otherwise H-saturated Si(001)(2×1) containing rebonded SB steps, reaction Si4H10(g) → Si2H5* + Si2H5* (dissociative adsorption) at two neighbouring rebonded atoms at a step's foot (bare Si and bare Si), cell cross-section 4.73 nm² parallel to the surface | r²SCAN+rVV10 (remark: this method missed its lab check on barriers; a barrierless path may exist; a lower path may exist) | activation barrier from the adsorbed state: 0.32 eV | relative energy of the transition state (zero = separated reactants): -0.37 eV | barrier for the reverse reaction: 2.43 eV | ΔE‡_overall, largest rise from any state to a subsequent one: 0.32 eV
a-SiO2 with an OH site density of 4.1 sites/nm², reaction O-H* + AsH3 → O-AsH2* + H2, cell footprint 1.45 nm² | optB88-vdW//r²SCAN+rVV10 (remark: r2SCAN+rVV10 missed its lab check on barriers; one patch of a glass that a learned potential made; the slab has a lower form) | Ea from the adsorbed state: 2.46 eV | ΔETS (vs. separated reactants): 1.96 eV
amorphous Si3N4 with surface concentrations [F] = 4.3 nm⁻² and [NH] = 4.3 nm⁻², etch step (*N)2SiF2 + HF(g) → (*N)SiF3 + *NH (HF breaking the Si-N back bond; once the site has reacted with 1 HF), Si center, neighbors before reaction F (1.58 Å), F (1.58 Å), N (1.72 Å) and N (1.74 Å), scission of the 1.72 Å bond, 1.16 nm² cell | rev-vdW-DF2//r²SCAN+rVV10 (remark: r2SCAN+rVV10 missed its lab check on barriers; its edge-sharing tetrahedra may be unusually reactive; one patch of a glass that a learned potential made; one site of one small amorphous model; the surface is metastable, as it has a lower form) | energy barrier from the adsorbed reactants to the transition state: 1.04 eV | transition state energy ETS referenced to the free reactants: 0.63 eV | reverse activation barrier: 1.54 eV
F-terminated m-HfO2(-111) (18.3 F nm⁻²), etch step *HfF4 + *O + HF(g) + H2O(g) → *HfF4-F + *O-H + H2O(g) (HF splitting its H-F bond over HfF4 and O, with H2O as the proton's relay), bonded neighbors of one Hf in the initial state: O (1.96, 1.98, 2.22 Å), F (2.01, 2.05, 2.14, 2.34 Å), lateral cell area 1.31 nm² | ωB97M-V//r²SCAN+rVV10 (remark: not checked against measurements; a barrierless path may exist; a better way to the gas may need less; a higher saddle may lie on the way; a lower path may exist; no saddle was found; other bonds change too; the surface is metastable, as it has a lower form) | activation energy from the initial state: 2.46 eV